When HF/AlN(101̄0) (1.1 molecules nm⁻² adsorbed on the clean surface) (0.93 nm² cell) is calculated with r2SCAN+rVV10 (remark: from a provisional projection), the baseline mean ICOHP per surviving Al–N back bond, prior to modification, surface Al that goes on to bond 1 added F is -6.41 eV and the mean ICOHP per intact Al–N back bond in the modified surface, surface Al carrying 1 added F is -5.32 eV.

When rearranged NH₂/NH-terminated amorphous Si₃N₄ after adsorption of 3.4 HF/nm² (1.16 nm² cell) is calculated with r2SCAN+rVV10 (remark: a rebuilt layer, which a real surface needn't reach; from a provisional projection; one patch of a glass that a learned potential made), the baseline mean ICOHP per surviving Si–N back bond, prior to modification, surface Si that goes on to bond 1 added F is -8.23 eV and the mean ICOHP per intact Si–N back bond in the modified surface, surface Si carrying 1 added F is -8.34 eV.